At the r²SCAN level, a single antimony impurity atom in MnP-type PdGe (No. 62) shows a Ge-site substitutional solution enthalpy of Sb of 0.27 eV, a ΔH_sol(Sb on Ge site) at saturation of 0.42 eV and a misfit volume of substitutional antimony on the germanium sublattice of 8.1 Å3.